Computed values

Mg3V2O8 (magnesium orthovanadate) (space group Cmce, orthorhombic), (130) facet
functional: r²SCAN+rVV10
ionization energy: 7.67 eV

MgCo2S4 (space group Fd-3m), neutral S vacancy, S-rich
functional: DFT-r2SCAN
defect formation energy: 2.75 eV

Mn2Pd5Al (space group Pbam)
functional: DFT-r2SCAN
largest atomic moment: 4.16 μB
magnetisation: 0.93 T
size of the spin polarisation at Fermi level: 49 %
lead of parallel spins over the best other order: 18 meV per magnetic atom

CdZn2BeTe4 (space group Pmc21)
functional: G₀W₀@r²SCAN (with r²SCAN's spin-orbit coupling added)
theoretical least direct gap by G0W0 with spin-orbit coupling: 2.58 eV
theoretical excess of the least direct gap over the band gap by G0W0 with spin-orbit coupling: 0.00 eV

Na5WSbSe8 (space group Fdd2, orthorhombic)
functional: DFT-HSE06
theoretical least direct gap: 2.26 eV

Hf4Ta4Si9As3SeS3 (space group P4mm, tetragonal)
functional: DFT-r2SCAN
shear modulus: 95 GPa
Young's modulus: 232 GPa

MgRuRhIrGeSi (space group Pnma, orthorhombic)
functional: DFT-r2SCAN
energy of formation: -0.52 eV/atom

Li2MgNi2 (space group R-3m, rhombohedral), (10-11) facet, non-spin-polarized
functional: DFT-PBEsol
surface energy: 0.69 J/m2

Ag14Sb12O37 (space group Imm2, orthorhombic)
functional: DFT-r2SCAN
density: 7.14 g/cm³
energy above competing phases: 36 meV/atom
cohesive energy: 3.86 eV/atom
states at Fermi level: 0.07 per eV per atom

NaTaO2 (space group P6_3/mmc, hexagonal)
functional: DFT-HSE06
theoretical band gap: 2.35 eV

La2Zn17 (space group R-3m, rhombohedral), slab: large
functional: RPBE
remark: −0.68 eV on another face
adsorption energy of CO by RPBE: -0.45 eV

VSbO5 (space group Pnma, orthorhombic), (010) facet
functional: r²SCAN+U
adsorption energy of NH3 on a metal or metalloid ion: -1.60 eV

Zr6Ni7Al16 (space group Fm-3m, cubic)
functional: a learned potential, on a structure that the potential relaxed and DFT didn't
volume by a learned potential, on a structure that it relaxed and DFT didn't: 15.34 Å³ per atom
formation energy by a learned potential, on a structure that it relaxed and DFT didn't: -0.574 eV per atom
energy above rivals by a learned potential, on a structure that it relaxed and DFT didn't: 83 meV per atom

MgRuSi (space group P4/nmm, tetragonal)
functional: DFT (LDA)
shear modulus: 55 GPa
Young's modulus: 144 GPa

Ca2As2O7 (space group P41212)
functional: DFT-r2SCAN
shear modulus: 43 GPa
Young's modulus: 111 GPa

TaNbN3 (space group Pmmn, orthorhombic), (013) facet
functional: DFT-r2SCAN
surface energy: 1.81 J/m2